crystal & case & theory & remark & d$_{min}$(C_ads-Ta_surf) [Å] & d$_{min}$(S_ads-Ta_surf) [Å] & d$_{min}$(H_ads-Ta_surf) [Å] & maximum change in C–C bond length upon adsorption [Å] & largest adsorption-induced change in S-H bond length [Å] & largest adsorption-induced change in C-H bond length [Å] \\
\hline
PhSH adsorbed on bare θ-TaN(0001), ending in Ta & coverage 1.12 per nm², intact & r2SCAN+rVV10 & the surface is metastable, as it has a lower form; at best metastable, as a reacted form is lower in r2SCAN+rVV10 & 2.15 & 2.51 & 2.30 & 0.120 & 0.044 & 0.036 \\